Simulation summary

Q: What does HSE06 give for Ge_Ni in orthorhombic Ni2MgO4 (space group No. 63) (1-in-12 replacement) (remark: doubtful: it includes the strain energy of another functional's geometry)?
A: The substitution energy E_sub is -3.29 eV.

Q: What does HSE06 give for Ba substituting for Sr (20-fold site) in Sr3Pd7In2 (space group R-3m) (1 in 12)?
A: The substitution energy E_sub is 0.16 eV.

Task: estimate the PET-OMAD-S (machine-learned potential) result for Al substituting for Ge in CoNiGe4 (space group Fmmm) (1 in 16).
Answer: substitution energy E_sub -0.55 eV

Q: What does r²SCAN give for Ga_Zn (site 2 of 4) in monoclinic Zn2HgSSe2 (space group No. 6) (1-in-8 replacement)?
A: The substitution energy E_sub is 1.23 eV.

Q: What does r²SCAN give for Mo_W in orthorhombic AlWO4 (space group No. 65) (1-in-4 replacement) (remark: doubtful: the cell's symmetry or starting geometry may have kept it from a lower structure)?
A: The substitution energy E_sub is 0.42 eV.

Task: estimate the HSE06 result for Ta_Hf (site 2 of 2) in trigonal Ti3ZrHf2N6 (space group No. 156) (1-in-8 replacement) (remark: doubtful: it includes the strain energy of another functional's geometry).
Answer: substitution energy E_sub 0.88 eV

Q: What does HSE06 give for Se_O in rhombohedral Zr3HfO (space group No. 166) (1-in-7 replacement) (remark: doubtful: it includes the strain energy of another functional's geometry)?
A: The substitution energy E_sub is 3.79 eV.

Task: estimate the HSE06 result for S_O (site 5 of 5) in y-Y2Si2O7 (1-in-28 replacement).
Answer: substitution energy E_sub 3.78 eV